Computed values

Cs2CuInI6 (Fm-3m), at 1 GPa / HSE06 / calculated Eg: 0.00 eV
SnGeSSe3 (P3m1), +1% uniaxial strain along [1-100] / r²SCAN+D3(BJ) / total energy per atom referenced to zero strain: 0.804 meV atom⁻¹ / longitudinal stress in uniaxial tension (+) or compression (−): 1.117 GPa